Computed values

r2SCAN+U run on monoclinic AlIrV2O8 [C2/m] finished: mean atomic volume = 11.6 Å³ per atom
r2SCAN+rVV10 run on triclinic Ca3Pr4C2Br10 [P-1] finished: mean atomic volume = 29.2 Å³ per atom
r2SCAN run on monoclinic UPt7Ag2 [C2/m] finished: mean atomic volume = 16.6 Å³ per atom
r2SCAN run on orthorhombic Hf3Au4Sn4 [Pmn2_1] finished: mean atomic volume = 22.5 Å³ per atom
r2SCAN+rVV10 run on Hg4SeS3 [Pmn21] finished: mean atomic volume = 26.4 Å³ per atom
r2SCAN run on Pt4Zn [I4/m] finished: mean atomic volume = 15.0 Å³ per atom
r2SCAN run on hexagonal LiTi2CO2 [P6_3/mmc] finished: mean atomic volume = 9.6 Å³ per atom
r2SCAN run on TiAl12 [R-3] finished: mean atomic volume = 16.0 Å³ per atom